Simulation summary

Formula & Symmetry & System & Theory & Remark & Result \\
\hline
tetragonal dimolybdenum nitride (Mo₂N) & I4₁/amd, #141 & vacancy-mediated migration of Ag, on Mo's site, paired with a vacancy of Mo, rich limits set by the pure elements or spontaneous vacancies, ignoring other compounds & PBEsol on r2SCAN geometries & the same calculation in r2SCAN missed its lab check; the host's order may not be its lowest; the perfect host can distort, which makes this less sure; may not be converged with the cell's size; diffusion in real samples may be far faster & activation energy of diffusion with equilibrium vacancies (Mo-rich) 3.38 eV; activation energy of diffusion with equilibrium vacancies (N-rich) 3.08 eV \\
hexagonal Ti₂AlC & P6₃/mmc, #194 & vacancy-mediated migration of Ru, on Al's site, paired with a vacancy of Al & RPBE on r2SCAN geometries & the same calculation in r2SCAN missed its lab check; a lower path may be missing; diffusion in real samples may be far faster & activation energy of diffusion with equilibrium vacancies (against bulk Al) 3.31 eV \\
TiAl3 & I4/mmm & Sn migration by the vacancy mechanism, on Al's site, paired with a vacancy of Al, rich limits set by the pure elements or spontaneous vacancies, ignoring other compounds & optB86b-vdW on r2SCAN geometries & the same calculation in r2SCAN missed its lab check; an upper bound; diffusion in real samples may be far faster & activation energy of diffusion with equilibrium vacancies (Ti-rich) 2.43 eV; activation energy of diffusion with equilibrium vacancies (Al-rich) 2.96 eV \\
hexagonal osmium (Os) & P6₃/mmc, #194 & vacancy-mediated migration of Si, on Os's site, paired with a vacancy of Os & optB86b-vdW on r2SCAN geometries & the same calculation in r2SCAN missed its lab check on differences between solutes & activation energy of diffusion with equilibrium vacancies 5.29 eV; activation energy of diffusion at a fixed vacancy concentration 1.98 eV \\
trigonal tungsten semicarbide (W₂C) & P3̄1m, #162 & vacancy-mediated migration of Cu, on W's site, paired with a vacancy of W, rich limits set by the pure elements or spontaneous vacancies, ignoring other compounds & optB86b-vdW on r2SCAN geometries & the same calculation in r2SCAN missed its lab check; diffusion in real samples may be far faster & activation energy of diffusion with equilibrium vacancies (W-rich) 4.29 eV; activation energy of diffusion with equilibrium vacancies (C-rich) 4.21 eV \\
cubic scandium trialuminide (Al₃Sc) & Pm3̄m, #221 & vacancy-mediated migration of Cr, on Al's site, paired with a vacancy of Al, rich limits set by the pure elements or spontaneous vacancies, ignoring other compounds & r2SCAN meta-GGA & this method missed its lab check; diffusion in real samples may be far faster & activation energy of diffusion with equilibrium vacancies (Al-rich) 2.74 eV; activation energy of diffusion with equilibrium vacancies (Sc-rich) 2.09 eV \\
trigonal tantalum hemicarbide (Ta₂C) & P3̄m1, #164 & vacancy-mediated migration of Ag, on Ta's site, paired with a vacancy of Ta, rich limits set by the pure elements or spontaneous vacancies, ignoring other compounds & RPBE on r2SCAN geometries & the same calculation in r2SCAN missed its lab check; diffusion in real samples may be far faster & activation energy of diffusion with equilibrium vacancies (Ta-rich) 7.45 eV; activation energy of diffusion with equilibrium vacancies (C-rich) 6.46 eV \\
trigonal divanadium nitride (V₂N) & P3̄1m, #162 & vacancy-mediated migration of Ru, on V's site, paired with a vacancy of V, rich limits set by the pure elements or spontaneous vacancies, ignoring other compounds & r2SCAN meta-GGA & this method missed its lab check; a lower path may be missing; diffusion in real samples may be far faster & activation energy of diffusion with equilibrium vacancies (V-rich) 4.96 eV; activation energy of diffusion with equilibrium vacancies (N-rich) 3.32 eV \\